- amorphous Si₃N₄ film surface with NH₂ and NH site densities of 4.3 and 4.3 nm⁻², respectively, reaction Mo(CO)6 → MoC6O6(NH2)* (in which the surface's Si-N bond parts, with what it took from the surface in brackets) at a full inhibitor layer of trichloro(propyl)silane (bound by Si(nPr)Cl3 + H* → SiC3H7Cl2* + HCl; 2.6 per nm²), surface cell area 1.16 nm², p = 10 Pa: transition-state theory on HSE06-D3(BJ)//r²SCAN+rVV10 (remark: not checked against measurements; a higher saddle may lie on the way; an unconfirmed saddle; its edge-sharing tetrahedra may be unusually reactive; one patch of a glass that a learned potential made; the slab has a lower form; with estimated vibrations) log10(k/s⁻¹) from the adsorbed state at 250 °C -19.1
- bare tungsten(110), reaction MoOF4 → MoF4* + O* at a full inhibitor layer of acetylacetone (enol) (bound by Hacac → C5H7O2* + ½ H2; 2.7 per nm²), surface cell area 1.48 nm², p = 10 Pa: transition-state theory on rev-vdW-DF2//r²SCAN+rVV10 (remark: not checked against measurements; from a constrained structure, not a true saddle; the adsorbed precursor is ionized, so this holds only at about one per cell; with estimated vibrations) log10(k/s⁻¹) from the adsorbed state at 400 °C -2.0
- OH-terminated amorphous SiO₂ (4.1 OH nm⁻²), reaction O-H* + Ru(EtCp)(dmpd) → O-Ru(EtCp)* + Hdmpd (Ru(EtCp)(dmpd) = (2,4-dimethylpentadienyl)(ethylcyclopentadienyl)ruthenium) at a full inhibitor layer of butylphosphonic acid (bound by BuPO3H2 + OH* → PC4H10O3* + H2O; 3.4 per nm²), less one molecule per cell,, surface cell area 1.45 nm², p = 10 Pa: transition-state theory on rev-vdW-DF2//r²SCAN+rVV10 (remark: not checked against measurements; an unconfirmed saddle; one patch of a glass that a learned potential made; the slab has a lower form; with estimated vibrations) log10(k/s⁻¹) from the adsorbed state at 250 °C -3.8
- OH-terminated amorphous HfO₂ (6.7 OH nm⁻²), reaction PH3 → PH2* + H*, surface cell area 1.19 nm², p = 10 Pa: transition-state theory on ωB97M-V//r²SCAN+rVV10 (remark: r2SCAN+rVV10 missed its lab check on sticking probabilities; a lower path may exist; one patch of a glass that a learned potential made; other bonds change too; with estimated vibrations) log10(k/s⁻¹) from the adsorbed state at 250 °C -8.9
- OH-terminated amorphous Al₂O₃ (7.2 OH nm⁻²), reaction [C3H7O]* + MoO2Cl2 → Cl* + [C3H7O]MoO2Cl at a full inhibitor layer of isopropanol (bound by iPrOH + OH* → C3H7O* + H2O; 3.6 per nm²), surface cell area 1.11 nm², p = 10 Pa: transition-state theory on ωB97M-V//r²SCAN+rVV10 (remark: not checked against measurements; from a constrained structure, not a true saddle; one patch of a glass that a learned potential made; the constraint may raise the top; the slab has a lower form; the true top may be higher; with estimated vibrations) log10(k/s⁻¹) from the adsorbed state at 400 °C 9.2